Calculated properties

G0W0@r2SCAN (with r2SCAN's spin-orbit coupling added) gives Sr4Sb2Se (Cc) a theoretical G0W0+SOC direct band gap of 2.07 eV and a lowest direct bandgap relative to the fundamental bandgap (one-shot GW with spin-orbit interaction) of 0.00 eV.
r2SCAN+rVV10 predicts that CaPb₄Se₅ (I4/mmm) has a theoretical band gap E_g of 0.93 eV.